Calculated properties

InBiSb2Se6 (Cm) by HSE06+D3 -> cell volume per atom 27.4 Å³/atom
Cu4NiCo (Cm) by GGA-PBEsol -> lattice parameter along the a axis 9.349 Å, cell parameter along the b axis 2.460 Å, lattice constant c 5.948 Å, D_calc 9.353 g/cm3, mean distance to the closest neighbouring atom 2.442 Å, interaxial angle β in the conventional cell 105.2 °